Q: What does rev-vdW-DF2 give for substitutional Ga at the Si site 3.8 Å below the Co/Si-terminated CoSi2(110) surface (remark: this method missed its lab check on pure metals)?
A: The substitution energy E_sub with GaH3 gas minus 3/2 H2 as the Ga reservoir and solid Si as the Si reservoir is -0.89 eV.

Q: What does rev-vdW-DF2 give for Ir in place of one Co atom 1.9 Å below the ferromagnetic Co(0001) surface (remark: this method missed its lab check on pure metals)?
A: The Ir-on-Co substitutional formation energy E_form with chemical potentials from the elemental solids (Co ferromagnetic) is 0.32 eV and the impurity segregation energy, E(this site) − E(same site type 4.0 Å deep) is 0.13 eV.

Q: What does r²SCAN+rVV10 on rescaled rev-vdW-DF2 geometries give for one germanium atom incorporated on the silicon sublattice of ScSi at 5.4 Å below the scandium-terminated (010) face (axes c < a < b) (remark: the same calculation in rev-vdW-DF2 missed its lab check on pure metals; run without spin, though it may be magnetic)?
A: The energy to replace one silicon atom with germanium using the elemental solids as reservoirs is -0.03 eV.

Q: What does PBEsol on r²SCAN geometries give for Ga on Cu's site in amorphous Cu50Zr50 (mean over sites) (remark: not checked against measurements; a learned potential made the glass)?
A: The substitutional formation energy referenced to bulk Ga and bulk Cu is -0.79 eV.